{"formula": "monoclinic zirconium(IV) oxide", "case": "zirconium self-interstitial (Zr_i), charge -1, spin 1/2, about C1 symmetry, nucleus: Zr with 7 O at 2.04 to 2.29 Å, 3.37 Å from the atom with the most spin", "xc": "PBEsol on HSE06 geometries", "remark": "not checked against measurements", "C_Q(⁹¹Zr) [MHz]": -27.6}